Simulation summary

Crystal, Symmetry, Method, Result
C₁₈H₁₆ClN₃O₂, P-1, r²SCAN+rVV10, average C Bader charge 0.24 e; average H Bader charge 0.07 e; average O Bader charge -1.19 e; average N Bader charge -0.93 e; average Cl Bader charge -0.26 e
Ca₂Ag₅Al₅, Pmmm, DFT-r2SCAN, average Ca Bader charge 1.41 e; average Ag Bader charge -1.12 e; average Al Bader charge 0.55 e
CsK₂Cu₃As₂, R-3m, r²SCAN+rVV10, average Cs Bader charge 0.70 e; average K Bader charge 0.75 e; average Cu Bader charge -0.04 e; average As Bader charge -1.04 e
Fe₂Ni₅Al, I4/mmm, DFT-r2SCAN, average Fe Bader charge 0.34 e; average Ni Bader charge -0.54 e; average Al Bader charge 2.01 e